Computed values

GGA-PBE predicts that Mn3Rh3Sn2 [P4mm] (remark: doubtful: it includes the strain energy of another functional's geometry) has a formation energy of 0.02 eV per atom.

GGA-PBE gives BaNi2GeIn [I4mm] a formation energy of -0.32 eV per atom.

PET-OMAD-S (machine-learned potential) predicts that AlB5N4As2 [Cm] has a formation energy of -0.40 eV per atom.

GGA-PBEsol predicts that Sr3HfZrO7 [I4mm] has a formation energy of -3.33 eV per atom.

GGA-PBEsol gives La3AlO6 [R32] a formation energy of -3.32 eV per atom.

GGA-PBE predicts that Ag2CdTl [Pmm2] has a formation energy of 0.07 eV per atom.

GGA-PBEsol gives Au2Ga [I4/mmm] a formation energy of -0.13 eV per atom.

AM05 gives CaSbBr [Fdd2] a formation energy of -0.90 eV per atom.

PET-MAD-S 1.6 (machine-learned potential) gives Li2CdGe [Fm-3m] a formation energy of -0.26 eV per atom.

r2SCAN meta-GGA predicts that Ni4Mn3Al [Im-3m] has a formation energy of -0.38 eV per atom.

GGA-PBEsol predicts that Y6ScInN8 [C2/m] has a formation energy of -1.63 eV per atom.

vdW-DF-cx predicts that HfZr3Si2Ge2 [Pm] (remark: doubtful: it includes the strain energy of another functional's geometry) has a formation energy of -0.89 eV per atom.

MACE-MPA-0 (machine-learned potential) gives MgZnO2 [F-43m] a formation energy of -2.16 eV per atom.

SCAN predicts that HfO2 [C2/m] (remark: doubtful: it includes the strain energy of another functional's geometry) has a formation energy of -3.85 eV per atom. In the lab, HfO2 (phase not stated) shows a formation enthalpy of -1114 kJ/mol (298 K).

PET-OMat-S (machine-learned potential) predicts that InGa2As2P [P3m1] has a formation energy of -0.27 eV per atom.

GGA-PBE predicts that In2AlP3 [P3m1] (remark: doubtful: it includes the strain energy of another functional's geometry) has a formation energy of -0.32 eV per atom.